{"compound": "IrPdZnGa", "space_group": "P4mm, No. 99", "method": "r2SCAN", "absorption of a small sphere in water (400 to 700 nm) [μm²/μm³]": 19, "absorption of a small sphere in water (700 to 1350 nm) [μm²/μm³]": 6.8}
{"compound": "SrPd₄GaSn₂", "space_group": "R-3m, No. 166", "method": "r2SCAN", "absorption of a small sphere in water (400 to 700 nm) [μm²/μm³]": 29, "absorption of a small sphere in water (700 to 1350 nm) [μm²/μm³]": 4.3}
{"compound": "MoCr₂Ge", "space_group": "P4₂/mmc, No. 131", "method": "r2SCAN", "absorption of a small sphere in water (400 to 700 nm) [μm²/μm³]": 11, "absorption of a small sphere in water (700 to 1350 nm) [μm²/μm³]": 3.9}
{"compound": "HfIrAl", "space_group": "P-62m, No. 189", "method": "r2SCAN", "absorption of a small sphere in water (400 to 700 nm) [μm²/μm³]": 11, "absorption of a small sphere in water (700 to 1350 nm) [μm²/μm³]": 7.1}
{"compound": "Sc₂Rh₁₂P₇", "space_group": "P-6, No. 174", "method": "r2SCAN", "absorption of a small sphere in water (400 to 700 nm) [μm²/μm³]": 12, "absorption of a small sphere in water (700 to 1350 nm) [μm²/μm³]": 5.1}
{"compound": "CeMgPd₅P₂", "space_group": "P4/mmm, No. 123", "method": "r2SCAN", "absorption of a small sphere in water (400 to 700 nm) [μm²/μm³]": 19, "absorption of a small sphere in water (700 to 1350 nm) [μm²/μm³]": 3.7}
{"compound": "Ag₃Zn₄", "space_group": "I4/mmm, No. 139", "method": "r2SCAN", "absorption of a small sphere in water (400 to 700 nm) [μm²/μm³]": 14, "absorption of a small sphere in water (700 to 1350 nm) [μm²/μm³]": 2.4}
{"compound": "Ti₉C₂N₄", "space_group": "P-3c1, No. 165", "method": "r2SCAN", "absorption of a small sphere in water (400 to 700 nm) [μm²/μm³]": 15, "absorption of a small sphere in water (700 to 1350 nm) [μm²/μm³]": 6.2}
{"compound": "Zr2MoAl", "space_group": "P4/mmm", "method": "r2SCAN", "absorption of a small sphere in water (400 to 700 nm) [μm²/μm³]": 8.8, "absorption of a small sphere in water (700 to 1350 nm) [μm²/μm³]": 4.7}
{"compound": "ZrPd5Sn", "space_group": "P4/mmm", "method": "r2SCAN", "absorption of a small sphere in water (400 to 700 nm) [μm²/μm³]": 11, "absorption of a small sphere in water (700 to 1350 nm) [μm²/μm³]": 2.5}
{"compound": "Ti₃Rh", "space_group": "Immm, No. 71", "method": "r2SCAN", "absorption of a small sphere in water (400 to 700 nm) [μm²/μm³]": 14, "absorption of a small sphere in water (700 to 1350 nm) [μm²/μm³]": 3.5}
{"compound": "BaNi₂In₃", "space_group": "Cmcm, No. 63", "method": "r2SCAN", "absorption of a small sphere in water (400 to 700 nm) [μm²/μm³]": 18, "absorption of a small sphere in water (700 to 1350 nm) [μm²/μm³]": 6.6}